{"compound": "Pt₅W", "space_group": "Cmmm", "system": "(010) surface, t_film = 11.7 Å", "method": "DFT-PBEsol", "N(E) within ~0.2 eV of EF [states/eV per atom]": 1.100}
{"compound": "Hf2IrSi2", "space_group": "Immm", "method": "r2SCAN+SOC", "N(E) within ~0.2 eV of EF [states/eV per atom]": 0.493}
{"compound": "RuW₈", "space_group": "I4/mmm", "method": "DFT-HSE06", "N(E) within ~0.2 eV of EF [states/eV per atom]": 0.533}
{"compound": "Ba₂N₂At", "space_group": "C2/c", "system": "(010) surface, t_film = 4.4 Å", "method": "DFT-PBEsol", "remark": "doubtful", "N(E) within ~0.2 eV of EF [states/eV per atom]": 0.459}
{"compound": "SnNi₂Sb", "space_group": "P6̄m2", "method": "DFT-r2SCAN", "N(E) within ~0.2 eV of EF [states/eV per atom]": 0.477, "average electron speed at the Fermi level [10⁵ m/s]": 6.772}
{"compound": "GaCuY₂", "space_group": "P4/mmm", "system": "(110) surface, t_film = 7.3 Å", "method": "DFT-HSE06", "N(E) within ~0.2 eV of EF [states/eV per atom]": 0.563}
{"compound": "Al₃Ag₄", "space_group": "Immm", "system": "(100) surface, t_film = 7.6 Å", "method": "v2-sregTM", "N(E) within ~0.2 eV of EF [states/eV per atom]": 0.296}
{"compound": "AlZnCa", "space_group": "Imm2", "system": "(100) surface, t_film = 4.5 Å", "method": "r2SCAN+D4", "remark": "doubtful", "N(E) within ~0.2 eV of EF [states/eV per atom]": 0.564}
{"compound": "CoPt", "system": "(001) film, about 7 Å thick", "method": "DFT-r2SCAN", "N(E) within ~0.2 eV of EF [states/eV per atom]": 0.988, "spin polarization around the Fermi energy [%]": -67.55, "largest local magnetic moment (spin contribution) [μB]": 2.076}
{"compound": "ordered Hf₀.₅Zr₀.₅Zn₂", "space_group": "Immm", "system": "(100) surface, t_film = 6.4 Å", "method": "DFT (LDA)", "N(E) within ~0.2 eV of EF [states/eV per atom]": 1.127}
{"compound": "InTa₄", "space_group": "I4/m", "method": "N12-SX", "N(E) within ~0.2 eV of EF [states/eV per atom]": 0.333}
{"compound": "Mn2FeAl3", "space_group": "P4/mmm", "system": "(110) surface, 8.0 Å film", "method": "DFT-r2SCAN", "N(E) within ~0.2 eV of EF [states/eV per atom]": 0.511, "spin polarization around the Fermi energy [%]": -43.24, "largest local magnetic moment (spin contribution) [μB]": 3.383}
{"compound": "Nb2Co3Ag", "space_group": "Ama2", "system": "(010) surface, 8.3 Å film", "method": "DFT-HSE06", "N(E) within ~0.2 eV of EF [states/eV per atom]": 0.670}
{"compound": "LaY5As6", "space_group": "C2/m", "system": "(010) surface, 18.5 Å film", "method": "DFT-PBEsol", "N(E) within ~0.2 eV of EF [states/eV per atom]": 0.233}
{"compound": "TiTa₂SiC₄", "space_group": "P3m1", "system": "(112̄0) surface, t_film = 6.5 Å", "method": "r2SCAN+SOC", "N(E) within ~0.2 eV of EF [states/eV per atom]": 0.338}
{"compound": "NbWMo", "system": "(110) film, about 8 Å thick ({10-10} on the underlying hexagonal axes), with Co for the outermost W", "method": "DFT-HSE06", "N(E) within ~0.2 eV of EF [states/eV per atom]": 0.584}